First-principles data

With rev-vdW-DF2//r2SCAN+rVV10, we obtain for the removal of one surface atom as AgH(g) on bare Ag(111) following hydrogen adsorption, 4.6 × 10¹⁴ cm⁻² H added (0.86 nm² slab cell) (remark: not checked against measurements; an upper bound) an energy required for removal at the least strongly held site found, any ligands being taken from the surface of 2.93 eV. Calculations on a complex of substitutional Mg on the Al site and substitutional Ge on the Al site in AlN (ground-state structure at each charge state q) with HSEsol (remark: not checked against measurements) yield a lowest diagonal component of the elastic dipole tensor in its principal axes, for charge state +1 and a Fermi level at the valence band edge (positive if it swells the crystal) of 5.5 eV, a middle eigenvalue of the elastic dipole tensor, charge state +1, E_F at the valence band maximum (positive for lattice expansion) of 5.8 eV and a largest elastic dipole eigenvalue at charge +1, Fermi energy at the valence-band maximum (positive if the lattice expands) of 10.4 eV. With r2SCAN+rVV10, we obtain for an O atom (bonded to H and C; donating an H bond to O) of intact adsorbed acetic acid on surface-fluorinated monoclinic HfO2(001) bearing 7.6 bridging fluorine atoms per square nanometer (θ = 0.95 nm⁻²) (remark: one of several forms of this termination; the surface is metastable, as it has a lower form) an O-H bond distance of 1.05 Å, an O-C bond distance of 1.29 Å, a d(H···O) of the donated H-bond of 1.45 Å and a height h above the top non-H atom of the adsorbate-free slab of 2.1 Å. Calculations on the second transition structure along the aqueous pathway for H3O⁺-assisted Y–O scission by HF in Y2O3 modeled as an Y(OH)2(H2O)-OY(OH)2(H2O) cluster (3 further explicit waters, etchant at 1 mol/L, its parts already together, a path on which the metal first binds the new group; at this point: Y-O breaks) with B3LYP-D4/C-PCM yield an interatomic distance r(Y-O) for the bond to the departing group of 3.235 Å and an absolute value of the imaginary frequency of 106 cm-1. Calculations on an O atom (bonded to 3 Hf at 1.92 to 2.13 Å; 3.9 Å from the defect's centre; 3.2 Å into the amorphous HfO2 from the other interface) at an O vacancy (charge +2; 5.5 Å into the amorphous HfO2 from the interface) in a stack of a-HfO2/a-SiO2 stack with HSE (remark: one small model of the interface) yield a ground-state IAO charge of O of -0.65 e. Calculations on Al on Ti's site next to interstitial H in rutile TiO2 [P42/mnm] (charge +1, spin 1/2, about C1 symmetry, nucleus: O with 3 Ti at 1.95 to 2.00 Å, 2.77 Å from the atom with the most spin) with PBEsol on HSE06 geometries yield an isotropic ¹⁷O HFCC of -3.66 MHz, an anisotropic part b of the ¹⁷O hyperfine interaction (A∥ = a_iso + 2b) of -5.16 MHz, an eQV_zz/h at the ¹⁷O nucleus of 1.05 MHz and an atomic spin population (Voronoi partitioning) of 0.032 electrons. With G0W0@ωB97X-D3(BJ)//ωB97X-D3(BJ), we obtain for gaseous IrCl(CO)3 (name: tricarbonylchloroiridium) (remark: not checked against measurements) a binding energy of occupied level 7 counted down from the HOMO, degenerate levels counted once of 12.1 eV, a binding energy of occupied level 8 counted down from the HOMO, degenerate levels counted once of 15.7 eV, a binding energy of occupied level 9 counted down from the HOMO, degenerate levels counted once of 16.5 eV, a binding energy of occupied level 10 counted down from the HOMO, degenerate levels counted once of 17.2 eV, a binding energy of occupied level 11 counted down from the HOMO, degenerate levels counted once of 17.4 eV and a binding energy of occupied level 12 counted down from the HOMO, degenerate levels counted once of 18.3 eV. Calculations on Mg at the coincidence interface of Mo(110) with Ti(0001) (substituting on the most open Mo site, one solute atom per 1.05 nm², matched at 15:14 surface cells, rotated by 0.4°, Ti strained by 1.4% and -0.6%) with r²SCAN (remark: not checked against measurements; an idealized interface, with no sites tried inside the Ti; the partner has distorted; a lower, rearranged form isn't counted) yield an E_seg vs. substitutional solute in bulk Mo (E_seg < 0: segregation favored) of 0.05 eV. Calculations on substitutional Sr on the Al site in AlSb (μ_i = μ_i(pure element) for every species) with HSE (remark: not converged with the cell's size; not checked against measurements) yield a ΔE_f(q = +1) with the Fermi energy at the VBM of 1.00 eV. With LAK on r2SCAN geometries, we obtain for a Zn atom (bonded to 5 O; 3.69 Å from the defect) at an O vacancy (charge 0; the missing O was bonded to 1 In and 3 Zn; nearest metals In at 1.7 Å, Zn at 1.8 Å, Zn at 2.1 Å, Zn at 2.5 Å and In at 3.3 Å) in amorphous In-Zn oxide (In:Zn = 1:3) (remark: such values missed their lab check; a learned potential made the glass; it may ionize in a larger cell) a ⁶⁷Zn NMR quadrupolar coupling parameter C_Q of 11.9 MHz. With optB88-vdW//rev-vdW-DF2, we obtain for the reaction Ru(Me-amd)2(CO)2* → Ru(Me-amd)(CO)2* + Me-amd* on Ru(0001) (Me-amd: N,N'-dimethylacetamidinate) (remark: the same calculation in rev-vdW-DF2 missed its lab check; DFT didn't follow the whole path) a forward activation barrier from the adsorbed reactant of 0.22 eV and an apparent activation energy relative to the gas-phase reactant of -4.39 eV. With r2SCAN+rVV10, we obtain for the reaction Si-O + NH3 → Si-NH2 + H-O of one molecule with one Si-O bond in Y2Si2O7 glass (one Si–O site (1.61 Å) chosen for a low transition state, Si attacked and bonded to 4 O, O leaving and bonded to 1 Si and 2 Y at 88° and 141° to the bond, measured in the product) (remark: a learned potential made the glass; other bonds change too; the attacked bond doesn't fully break) a distance of the departing oxygen atom from the attacked silicon atom of 1.82 Å, a Si···N separation of the attacked centre and the guest molecule's N of 1.89 Å, a N(molecule)–H(transferred) distance of 3.18 Å and a distance of the transferred hydrogen atom from the leaving oxygen atom of 0.98 Å. With RPBE, we obtain for Pt(111)-supported Sn2 cluster (lowest-energy isomer identified, without surface reaction) (remark: the same calculation in r2SCAN+rVV10 missed its lab check) an E_b = [n E_adatom/slab − E_cluster/slab − (n − 1) E_slab]/n of -0.12 eV, an E_(N−1) + E_1 − E_N (adsorbed clusters and isolated adatom) of -0.23 eV and an average binding energy per atom of the supported cluster, free-atom reference (positive = bound) of 4.40 eV. Calculations on one impact of a neutral 50 eV Ar atom on pristine (100) facet of MgO (incident along the normal, aimed at a point 0.1 Å from the middle of the widest gap between the top atoms, on a line that passes 1.40 Å from O at the top and 1.45 Å from Mg at the top, slab at 0 K) with PBEsol on r2SCAN geometries (remark: not checked against measurements; one trajectory, not a mean) yield a long-term energy change, relaxed Ar-bearing slab and sputtered species at rest, relative to the intact slab plus the free Ar projectile of 7.12 eV. With r2SCAN molecular dynamics, we obtain for a recoiling N atom in Si2N2O (sinoite structure, axes c < b < a, bonded to 3 Si, 200-atom cell at 0 K, kicked about 3° off [100], 59° from pointing at a bonded neighbour, on a line that passes 1.1 Å from the O atom 2.5 Å ahead, one trajectory after a recoil of 18.8 eV) a PKA displacement at t = 2.8 fs of 0.44 Å, a PKA displacement at t = 3.5 fs of 0.55 Å, a PKA displacement at t = 5.65 fs of 0.86 Å, a PKA displacement at t = 7.96 fs of 1.16 Å, a PKA displacement at t = 12.26 fs of 1.65 Å and a PKA displacement at t = 17.54 fs of 2.12 Å. With CCSD(T)//ωB97X-D3(BJ), we obtain for the ReOF3 + O⁺ + 2e⁻ channel in the electron ionization of gas-phase ReO2F3 (remark: not checked against measurements; a large triples correction) a thermodynamic threshold (T = 0 K) of 19.30 eV. With r2SCAN on HSE06 geometries, we obtain for substitutional Os on the Ge site in rutile GeO2 [P4_2/mnm, #136] (charge 0, spin 1, about D2h symmetry, nucleus: Ge with 6 O at 1.88 to 1.91 Å, 3.44 Å from the atom with the most spin, mean of 4 alike) (remark: the isotropic part lacks core polarization) an a_iso(⁷³Ge) of 1.44 MHz and a uniaxial part (A∥ − A_iso)/2 of the Ge-73 hyperfine tensor of -0.04 MHz. Calculations on an O atom (bonded to 3 Ga; 2.70 Å from the defect) at interstitial H (charge -1; as H on metal; nearest metals Ga at 1.5 Å, Zn at 2.0 Å, Ga at 3.0 Å, Ga at 3.3 Å and Ga at 3.3 Å) in amorphous Ga-Zn oxide (Ga:Zn = 5:1) with r²SCAN (remark: such values missed their lab check; a learned potential made the glass; usually not the lowest form at this charge; includes a lasting rearrangement of the glass) yield a ¹⁷O quadrupole coupling constant (C_Q) of 6.54 MHz and an EFG tensor asymmetry of 0.24. Calculations on the reaction Si-Si + HCl → Si-Cl + H-Si of one molecule with one Si-Si bond in amorphous SiO_x (x = 1.5) in a supercell of composition Si44O66 (lowest value found among bonds of this type) with r2SCAN+rVV10 (remark: this method missed its lab check on reaction energies; the glass is a bond-switching model) yield a reaction energy ΔE referenced to the isolated molecule and the bare glass, negative if favorable of -1.16 eV. Calculations on a complex of an Y vacancy defect and substitutional Zr on the Y site in cubic Y2O3 [Ia-3, #206] (in the lowest-lying minimum on its diffusion path) with GGA-PBEsol (remark: a rival form or path lies close; not checked against measurements) yield a relaxation volume at charge -2, Fermi level at the top of the valence band of 3.1 Å3 and a relaxation volume in charge state -2 with the Fermi level at the conduction band minimum of -5.1 Å3. With G0W0@ωB97X-D3(BJ)//ωB97X-D3(BJ), we obtain for gaseous MnI (name: manganese monoiodide) (remark: not checked against measurements) a binding energy of occupied level 1 counted down from the HOMO, degenerate levels counted once of 7.8 eV, a binding energy of occupied level 2 counted down from the HOMO, degenerate levels counted once of 9.4 eV, a binding energy of occupied level 3 counted down from the HOMO, degenerate levels counted once of 9.4 eV, a binding energy of occupied level 4 counted down from the HOMO, degenerate levels counted once of 10.6 eV, a binding energy of occupied level 5 counted down from the HOMO, degenerate levels counted once of 11.0 eV and a binding energy of occupied level 6 counted down from the HOMO, degenerate levels counted once of 14.2 eV. With r²SCAN, we obtain for substitutional Re on the Ga site in GaAs (ground-state structure at each charge state q) a relaxation volume at charge +1, Fermi level at the top of the valence band of 1.9 Å3, a relaxation volume in charge state +1 with the Fermi level at the conduction band minimum of 19.6 Å3, a dE_f/dε_∥ ((001) biaxial strain, tension positive, charge state +1, E_F = E_VBM) of -10 meV/% and a strain derivative of the defect formation energy under uniaxial tension along [110], charge state +1, Fermi level at the VBM of -5 meV/%. With ωB97X-D3(BJ), we obtain for the transition state of the gas-phase oxygen transfer Rh(hfac)(CO) + N2O → RhO(hfac)(CO) + N2 (singlet path; hfac: hexafluoroacetylacetonate) a d(N–O) of the breaking bond of 1.59 Å, a Mayer bond order of the scissile nitrogen–oxygen bond of 0.56, a Rh···O separation in the nascent bond of 1.88 Å and a MBO of the forming Rh–O bond of 0.93. Calculations on an O atom (bonded to 2 Ga and 1 Zn; 3.28 Å from the defect) at an O vacancy holding two H (charge 0; as two H on metals; the missing O was bonded to 2 Ga and 1 Zn; nearest metals Ga at 1.7 Å, Zn at 1.8 Å, Ga at 2.1 Å, Ga at 3.0 Å and Ga at 3.3 Å) in amorphous gallium zinc oxide with an atomic Ga:Zn ratio of 2:1 with r²SCAN (remark: such values missed their lab check; a learned potential made the glass) yield a ¹⁷O quadrupole coupling constant (C_Q) of -4.39 MHz and an EFG tensor asymmetry of 0.71.